Calculated properties

tetragonal LuCoIn5 in P4/mmm, no. 123
functional: MS1
volume: 21.3 Å³/atom